{"formula": "Ac3IrC4", "sg": "C2/m", "case": "(20-1)-oriented surface", "xc": "r2SCAN+rVV10", "work function [eV]": 3.16}
{"formula": "YOsIr", "sg": "Imma", "case": "(101)-oriented surface", "xc": "r²SCAN", "work function [eV]": 2.89}
{"formula": "TaW2Mo2", "sg": "P4/nmm", "case": "(112)-oriented surface", "xc": "r²SCAN", "work function [eV]": 4.13}
{"formula": "NaCu4Zn5Sn2", "sg": "P4/mbm", "case": "(201)-oriented surface", "xc": "r²SCAN", "work function [eV]": 3.81}